Simulation summary

With DFT (r2SCAN), we obtain for the (100) surface plane of As2 Mg1 O8 Ti1 in Cmm2 an ionization potential (IP) of 7.5 eV.